zinc-blende MgTe, -4.5% uniaxial strain parallel to [111] | DFT (LDA) | median photon energy hν for optical transitions 4.857 eV | energy difference ΔE with respect to the unstrained lattice 9.027 meV per atom | uniaxial stress σ (positive in tension) -1.883 GPa
SnGe2SiS8 (space group P-4) | DFT-r2SCAN | median photon energy hν for optical transitions 6.171 eV
Rb2PbCd2Se4 (space group C2/m) | DFT-PBEsol | median photon energy hν for optical transitions 4.192 eV
CuAlS2 (space group Pmn21) | DFT-PBEsol | median photon energy hν for optical transitions 4.924 eV | energy relative to the ordered I-42d structure 91.52 meV per atom
BaSrSb2O6 (space group Cm), fixed BaSrBi2O6 cell | DFT-PBEsol | median photon energy hν for optical transitions 4.999 eV
CBrN (space group I4mm), under 2 GPa pressure | r2SCAN+D3(BJ) | median photon energy hν for optical transitions 8.479 eV
post-perovskite MgSiO3, (001) in-plane biaxial strain of -2% | DFT-PBEsol | median photon energy hν for optical transitions 13.29 eV | energy difference ΔE with respect to the unstrained lattice 11.46 meV per atom | mean in-plane stress (negative in compression) -11.17 GPa
InS (space group Pnnm), +3.38% shear, axes [010] and [100] | DFT (LDA) (remark: doubtful: it relaxed to a cell whose proportions differ from the given one's by over 8%) | median photon energy hν for optical transitions 3.739 eV | energy difference ΔE with respect to the unstrained lattice 2.887 meV per atom | shear stress 1.239 GPa
PbMg2Cl6 (space group P-31m) | DFT (LDA) | median photon energy hν for optical transitions 8.422 eV
InGaS2Se (space group Cmc21) | TASK | median photon energy hν for optical transitions 6.929 eV
beta-GaSe (space group P63/mmc), -0.5% uniaxial strain along [0001] | rev-vdW-DF2 | median photon energy hν for optical transitions 4.308 eV | energy difference ΔE with respect to the unstrained lattice 0.127 meV per atom | uniaxial stress σ (positive in tension) -0.168 GPa
Cs2CdAsH (space group P21/m) | DFT-PBEsol | median photon energy hν for optical transitions 3.345 eV